Computed values

Calculations on a neutral K vacancy (V_K) in orthorhombic AgKO2 (Pmmm, no. 47) (32 atoms per supercell) with PBEsol (remark: doubtful: the moment doesn't fit the electron count, so bands are partly filled on this k-mesh) yield a total spin moment per cell of 0.837 μ_B and a maximum site-projected spin moment of 0.041 μ_B.

Calculations on Sn on the Sb site (Sn_Sb) (site 2 of 5) in trigonal Ga4In2PSb5 (P3m1, no. 156) (with 5% tin) with PBE0 (remark: doubtful) yield a total spin moment per cell of 0.500 μ_B and a maximum site-projected spin moment of 0.054 μ_B.

With r2SCAN, we obtain for a neutral Ba vacancy (V_Ba) (9-fold site) in orthorhombic Ba2MgP2 (Cmc2_1, no. 36) (30 atoms per supercell) (remark: doubtful: the moment doesn't fit the electron count, so bands are partly filled on this k-mesh) a total spin moment per cell of 1.814 μ_B and a maximum site-projected spin moment of 0.373 μ_B.

Calculations on Se on the Br site (Se_Br) in tetragonal BrIO2Y2 (P4mm, no. 99) (1 in every 4 substituted) with rVV10 yield a total spin moment per cell of 1 μ_B.

With TASK, we obtain for Pb on the Bi site (Pb_Bi) (site 2 of 2) in rhombohedral BaBiO3 (R3, no. 146) (1 in every 8 substituted) a total spin moment per cell of 0.999 μ_B and a maximum site-projected spin moment of 0.078 μ_B.

Calculations on a neutral La vacancy in LaSc3O6 (R3) (40-atom cell) with r2SCAN yield a total spin moment per cell of 3 μ_B and a maximum site-projected spin moment of 0.641 μ_B.

Calculations on Au on the In site (Au_In) (site 1 of 2) in InO4V-I (1 in every 4 substituted) with LDA yield a total spin moment per cell of 2.001 μ_B and a maximum site-projected spin moment of 0.842 μ_B.

Calculations on a neutral Ag vacancy (V_Ag) in cubic AgCl6CoRb2 (Fm-3m, no. 225) (40 atoms per supercell) with DD-r2SCANH (remark: doubtful) yield a total spin moment per cell of 11 μ_B.

Calculations on Cl on the C site (Cl_C) in β-CSi (1 in every 27 substituted) with r2SCAN (remark: doubtful) yield a total spin moment per cell of 0.407 μ_B and a maximum site-projected spin moment of 0.007 μ_B.

Calculations on In on the Sn site (In_Sn) in perovskite O3SnSr (Pnma, no. 62) (with 25% indium) with vdW-DF-cx (remark: doubtful: the moment doesn't fit the electron count, so bands are partly filled on this k-mesh) yield a total spin moment per cell of 0.832 μ_B and a maximum site-projected spin moment of 0.101 μ_B.

With rVV10, we obtain for a neutral S vacancy (V_S) (site 7 of 7) in monoclinic Hf2S7SeSn2 (Pm, no. 6) (24 atoms per supercell) (remark: doubtful) a total spin moment per cell of 0.218 μ_B and a maximum site-projected spin moment of 0.032 μ_B.

With PBEsol, we obtain for Fe on the Zn site (Fe_Zn) (site 3 of 3) in monoclinic S2Se3Zn5 (Cm, no. 8) (1 in every 15 substituted) a total spin moment per cell of 4 μ_B and a maximum site-projected spin moment of 3.139 μ_B.

Calculations on S on the Br site (S_Br) (2-fold site) in rhombohedral Br3Cs (R-3m, no. 166) (1 in every 24 substituted) with OFR2 yield a total spin moment per cell of 1 μ_B and a maximum site-projected spin moment of 0.428 μ_B.

With LDA, we obtain for Sn substituting for Al in Ca4Al6O13 (I-43m) (1 in 12) (remark: doubtful: the moment doesn't fit the electron count, so bands are partly filled on this k-mesh) a total spin moment per cell of 0.750 μ_B and a maximum site-projected spin moment of 0.427 μ_B.

With PBEsol, we obtain for Te on the Cl site (Te_Cl) in hexagonal CdCl3Fr (P6_3/mmc, no. 194) (1 in every 18 substituted) a total spin moment per cell of 0.999 μ_B and a maximum site-projected spin moment of 0.430 μ_B.

Calculations on Pb on the Al site (Pb_Al) in chalcopyrite AgAlSe2 (1 in every 10 substituted) with BEEF-vdW yield a total spin moment per cell of 0.929 μ_B and a maximum site-projected spin moment of 0.107 μ_B.

Calculations on neutral interstitial C (C_i) in hexagonal CGe2Sn (P-6m2, no. 187) (32 atoms per supercell) with HSE06 (remark: doubtful: the run may have ended in a false, metastable or unconverged electronic or spin state) yield a total spin moment per cell of 0.500 μ_B.

With r2SCAN, we obtain for Ge on the B site (Ge_B) in rhombohedral B2O6PtSr (R-3, no. 148) (with 12.5% germanium) a total spin moment per cell of 1 μ_B and a maximum site-projected spin moment of 0.630 μ_B.

Calculations on a neutral La vacancy (V_La) (site 2 of 2) in monoclinic La2O6ScY (Pm, no. 6) (30 atoms per supercell) with MS-PBEl yield a total spin moment per cell of 1.001 μ_B and a maximum site-projected spin moment of 0.541 μ_B.

With MS1, we obtain for Cd on the Cu site (Cd_Cu) in orthorhombic CrCuO2 (Cmcm, no. 63) (1 in every 8 substituted) (remark: doubtful: the moment doesn't fit the electron count, so bands are partly filled on this k-mesh) a total spin moment per cell of 0.875 μ_B and a maximum site-projected spin moment of 2.777 μ_B.

With BLYP, we obtain for a neutral Cu interstitial in LaAuO3 (P21/m) (30-atom cell) a total spin moment per cell of 1 μ_B and a maximum site-projected spin moment of 0.373 μ_B.

With r2SCAN+rVV10, we obtain for a neutral In vacancy in Sc2InAlN4 (P4/mmm) (32-atom cell) (remark: doubtful: the moment doesn't fit the electron count, so bands are partly filled on this k-mesh) a total spin moment per cell of 0.645 μ_B and a maximum site-projected spin moment of 0.099 μ_B.

Calculations on Sb on the Se site (Sb_Se) (next to 3 Cd and 1 Zn) in rhombohedral Cd2HgSe5Zn2 (R3m, no. 160) (1 in every 20 substituted) with LDA (remark: doubtful: the moment doesn't fit the electron count, so bands are partly filled on this k-mesh) yield a total spin moment per cell of 0.630 μ_B and a maximum site-projected spin moment of 0.308 μ_B.

Calculations on Pb on the Tl site (Pb_Tl) (site 2 of 2) in rhombohedral Br6InTl2Y (R3, no. 146) (1 in every 6 substituted) with PBEsol yield a total spin moment per cell of 1 μ_B and a maximum site-projected spin moment of 0.273 μ_B.